DFT results

## rhombohedral AgNiF6 (R-3, rhombohedral)
r²SCAN+U results
heat of formation: -1.49 eV atom⁻¹

## tetragonal CsNaMg2Bi2 (P4mm, tetragonal)
r²SCAN+rVV10 results
first-neighbor distance r(Mg–Bi): 2.93 Å
first-neighbor distance r(Na–Mg): 3.44 Å
first-neighbor distance r(Cs–Bi): 3.85 Å